Simulation summary

formula, symmetry, system, method, remark, result
SiTe₂, Ibam, -, rev-vdW-DF2, -, average volume per atom 34 Å^3/atom
Fe4GeO8, P63mc, (11-20) surface, r²SCAN, -, VBM depth below vacuum 6.2 eV
HfTaMoSe₆, C2, -, r2SCAN+rVV10, -, density 7.40 g/cc; DOS(EF) 0.12 per eV per atom
Cu2Be2O5, C2, -, r²SCAN, -, average volume per atom 9 Å^3/atom
Ni2P2O7, C2/m, -, derived from the RPA on the spins' coupling (on r2SCAN+U's orbitals), too small to rank the orders, RPA energy of the ferromagnetic state relative to the most stable antiparallel order 3 meV per magnetic atom
Si₃S₄, P2₁2₁2₁, -, r²SCAN, -, formation energy -0.6 eV atom⁻¹
MnO₂, Pbcn, -, HSE06, -, mean altermagnetic spin-splitting energy calculated with the HSE06 hybrid functional 0.062 eV
ZrNbSi2, P4/mbm, -, r²SCAN, -, magnetic moment 0.0 μB/atom
NiTiSiO₅, P1̄, -, r2SCAN+U, -, formation energy -2.7 eV atom⁻¹
InMoO₃, P2₁/c, -, r²SCAN, -, average volume per atom 14 Å^3/atom
NiPt, Pmma, (011) surface plane, r²SCAN, -, work function 5.0 eV
Mn₇Ir₄Ga, I4̄m2, -, r²SCAN, -, formation energy -0.4 eV atom⁻¹